{"formula": "bare Cu(110) slab", "case": "reaction Hf(NMe2)4 → C8H23HfN4* + H* (by C-H scission; Hf(NMe2)4 = tetrakis(dimethylamido)hafnium) at a full inhibitor layer of aniline (bound by aniline → C6H6N* + ½ H2; 3.7 per nm²), less one molecule per cell,, lateral cell area: 1.08 nm²", "xc": "rev-vdW-DF2//r2SCAN+rVV10", "remark": "not checked against measurements", "ETS relative to the separated reactants [eV]": -0.53, "reaction barrier from the adsorbed state [eV]": 0.60, "adsorbed-product state energy with respect to the isolated reactants [eV]": -0.56}